Computed values

Formula; Case; Functional; Remark; Fermi level above the 4H-SiC VBM at which charge states +3 and +2 have equal formation energy [eV]; Fermi level above the 4H-SiC VBM at which charge states +1 and 0 have equal formation energy [eV]; Fermi level above the 4H-SiC VBM at which charge states 0 and -1 have equal formation energy [eV]
C on Si's site with added F near the interface of nitrided SiO2 on the polar faces of 4H-SiC; 0.7 Å into the 4H-SiC from interface 1, the Si face, (0001), of 4H-SiC against nitrided SiO2; r²SCAN; "one site in one model; a metastable level in HSE06; the same calculation in HSE06 missed its lab check"; 0.97; 1.19; 1.07